First-principles data

At the harmonic transition-state theory on r2SCAN+rVV10//rev-vdW-DF2 level, the decomposition of surface-bound CH2CH(CH2)O to surface-bound CH2CHCH2 and oxygen adatom on Ir(211) (remark: the same calculation in rev-vdW-DF2 missed its lab check on barriers) shows a log10 of the rate constant of the forward reaction in s⁻¹ at 200 °C of 6.3, a log10 of the rate constant of the forward reaction in s⁻¹ at 300 °C of 7.6, a log10 of the rate constant of the forward reaction in s⁻¹ at 400 °C of 8.5 and a log10 of the reverse rate coefficient in s⁻¹ per surface site at 300 °C, for unit coverages of the reacting species of -7.8.
According to harmonic transition-state theory on r2SCAN+rVV10//rev-vdW-DF2, the reaction MoCp(CO)2(NO)* + O* → Mo(cyclo[CCHCHCHCH])(CO)2(NO)* + OH* on Mo(111) (remark: the same calculation in rev-vdW-DF2 missed its lab check on barriers; further bonds break past the saddle) has a common logarithm of the rate constant of the forward reaction in s⁻¹ per site, at 200 °C and unit coverages of 0.9, a common logarithm of the rate constant of the forward reaction in s⁻¹ per site, at 300 °C and unit coverages of 3.0, a common logarithm of the rate constant of the forward reaction in s⁻¹ per site, at 400 °C and unit coverages of 4.5 and a log10 of the reverse rate coefficient in s⁻¹ per surface site at 300 °C, for unit coverages of the reacting species of 12.9.
At the harmonic transition-state theory on RPBE//rev-vdW-DF2 level, CH2CH* + O* → CH2C* + OH* on Rh(211) shows a common logarithm of the rate constant of the forward reaction in s⁻¹ per site, at 200 °C and unit coverages of 1.4, a common logarithm of the rate constant of the forward reaction in s⁻¹ per site, at 300 °C and unit coverages of 3.3, a common logarithm of the rate constant of the forward reaction in s⁻¹ per site, at 400 °C and unit coverages of 4.7 and a log10 of the reverse rate coefficient in s⁻¹ per surface site at 300 °C, for unit coverages of the reacting species of 0.8.
According to harmonic transition-state theory on r2SCAN+rVV10//rev-vdW-DF2, the reaction CH3CH2CH2CH2* → CH3CH2CH2CH* + H* on Ru(10-11) (remark: the same calculation in rev-vdW-DF2 missed its lab check on barriers) has a log10 of the rate constant of the forward reaction in s⁻¹ at 200 °C of 9.8, a log10 of the rate constant of the forward reaction in s⁻¹ at 300 °C of 10.4, a log10 of the rate constant of the forward reaction in s⁻¹ at 400 °C of 10.8 and a log10 of the reverse rate coefficient in s⁻¹ per surface site at 300 °C, for unit coverages of the reacting species of 5.4.